tetragonal Au2In3P5 (space group P4/mmm, tetragonal), at the lattice parameters of In3Ga2P5 by HSE06 hybrid DFT -> theoretical bandgap energy 0.00 eV
monoclinic Al5Cu2NiIr2 (space group Cm, monoclinic) by DFT (PBEsol) -> theoretical bandgap energy 0.00 eV
monoclinic AsOF (space group P21, monoclinic) by SevenNet-0+D3(BJ) (machine-learned potential) -> volume 16.9 Å3/atom
AuPTe2 (space group Pm) by rev-vdW-DF2 -> volume 27.8 Å3/atom
hexagonal ZnMg2BN3 (space group P63/mmc, hexagonal) by PET-OMat-S (machine-learned potential) -> volume 12.4 Å3/atom
Cu7Ag (space group Fm-3m) by DFT (PBEsol) (remark: without LO-TO splitting) -> highest Γ-point phonon frequency 269 cm-1
orthorhombic Pb4CdSeTe4 (space group Imm2, orthorhombic) by DFT (PBEsol) (remark: doubtful) -> directional harmonic mean hole mass ⟨1/mh*⟩⁻¹ 0.157 m0
hexagonal Co3Mn2Si (space group P63/mmc, hexagonal), at the lattice parameters of Ti2Co3Si by r2SCAN meta-GGA -> transverse acoustic velocity vT in polycrystalline form 3.170 km/s, elastic-constant Debye temperature TD 460.0 K
orthorhombic CoPuC2 (space group Amm2, orthorhombic), (001) in-plane biaxial strain of +2.25% by DFT (PBEsol) -> volume 12.0 Å3/atom
tetragonal Ag4AuSc5 (space group P4/mmm, tetragonal) by HSE06 hybrid DFT -> theoretical bandgap energy 0.00 eV
orthorhombic Hf2S2TeSe (space group Pmc21, orthorhombic) by rev-vdW-DF2 -> ΔEf -1.39 eV/atom
monoclinic NbTi2Te4 (space group C2/m, monoclinic) by DFT (PBEsol) -> near-Fermi-level density of states (DOS, window half-width ≈ 0.2 eV) 0.836 states/eV per atom, degree of spin polarisation around EF 5.39 %, largest local magnetic moment (spin contribution) 0.267 μB